Pt₂Ga₂Ge(0001) surface (P6₃/mmc, no. 194); learned potential, on a structure that it relaxed and DFT didn't; MLIP adsorption energy E_ads of C at the MLIP-relaxed geometry: 4.26 eV; energy of adsorption of CH₃ from a machine-learning force field (MLFF) at the MLFF-relaxed geometry: 0.52 eV; carbon adsorption energy minus CH₃ adsorption energy, relaxed and evaluated with a machine-learning interatomic potential: 3.74 eV
ThMnGe(001) surface (P4/nmm, no. 129); PET-MAD, on a structure that it relaxed and DFT didn't; MLIP adsorption energy E_ads of C at the MLIP-relaxed geometry: 2.91 eV
PdGa₂(111) surface (Fm3̄m, no. 225); PET-MAD, on a structure that it relaxed and DFT didn't; MLIP adsorption energy E_ads of C at the MLIP-relaxed geometry: 3.81 eV; energy of adsorption of CH₃ from a machine-learning force field (MLFF) at the MLFF-relaxed geometry: 0.48 eV; carbon adsorption energy minus CH₃ adsorption energy, relaxed and evaluated with a machine-learning interatomic potential: 3.33 eV
ScIr₂(101̄2) surface (P6₃/mmc, no. 194); PET-MAD, on a structure that it relaxed and DFT didn't; MLIP adsorption energy E_ads of C at the MLIP-relaxed geometry: 1.38 eV
GdPd₂Ga₃(101̄0) surface (P6/mmm, no. 191); learned potential, on a structure that it relaxed and DFT didn't; MLIP adsorption energy E_ads of C at the MLIP-relaxed geometry: 2.40 eV; energy of adsorption of CH₃ from a machine-learning force field (MLFF) at the MLFF-relaxed geometry: 0.35 eV; carbon adsorption energy minus CH₃ adsorption energy, relaxed and evaluated with a machine-learning interatomic potential: 2.06 eV
SmNi4Ge (Cmmm), (010) surface; PET-MAD, on a structure that it relaxed and DFT didn't; MLIP adsorption energy E_ads of C at the MLIP-relaxed geometry: 0.81 eV; MLIP adsorption energy E_ads of O at the MLIP-relaxed geometry: -1.37 eV; ΔE_ads(C*) − ΔE_ads(O*) (MLFF energies, MLFF-optimised structures): 2.18 eV
LaIr₂Sn₂(100) surface (P4/nmm, no. 129); learned potential, on a structure that it relaxed and DFT didn't; MLIP adsorption energy E_ads of C at the MLIP-relaxed geometry: 2.07 eV; energy of adsorption of CH₃ from a machine-learning force field (MLFF) at the MLFF-relaxed geometry: 0.16 eV; carbon adsorption energy minus CH₃ adsorption energy, relaxed and evaluated with a machine-learning interatomic potential: 1.91 eV
MoAs₂(010) surface (Cmc2₁, no. 36); PET-MAD, on a structure that it relaxed and DFT didn't; MLIP adsorption energy E_ads of C at the MLIP-relaxed geometry: 2.78 eV; MLIP adsorption energy E_ads of O at the MLIP-relaxed geometry: 0.69 eV; ΔE_ads(C*) − ΔE_ads(O*) (MLFF energies, MLFF-optimised structures): 2.09 eV
SmNi₄Sb(010) surface (Cmmm, no. 65); PET-MAD, on a structure that it relaxed and DFT didn't; MLIP adsorption energy E_ads of C at the MLIP-relaxed geometry: 1.86 eV; MLIP adsorption energy E_ads of O at the MLIP-relaxed geometry: -0.45 eV; ΔE_ads(C*) − ΔE_ads(O*) (MLFF energies, MLFF-optimised structures): 2.31 eV
NiCuZn (P4mm), (001) surface; PET-MAD, on a structure that it relaxed and DFT didn't; MLIP adsorption energy E_ads of C at the MLIP-relaxed geometry: 2.18 eV; MLIP adsorption energy E_ads of O at the MLIP-relaxed geometry: 0.11 eV; ΔE_ads(C*) − ΔE_ads(O*) (MLFF energies, MLFF-optimised structures): 2.07 eV
Cu₂ZrSn(112̄0) surface (P6₃/mmc, no. 194); PET-MAD, on a structure that it relaxed and DFT didn't; MLIP adsorption energy E_ads of C at the MLIP-relaxed geometry: 1.94 eV
Rh₂HfSn(112) surface (I4/mmm, no. 139); learned potential, on a structure that it relaxed and DFT didn't; MLIP adsorption energy E_ads of C at the MLIP-relaxed geometry: 3.18 eV; MLIP adsorption energy E_ads of O at the MLIP-relaxed geometry: -0.59 eV; ΔE_ads(C*) − ΔE_ads(O*) (MLFF energies, MLFF-optimised structures): 3.76 eV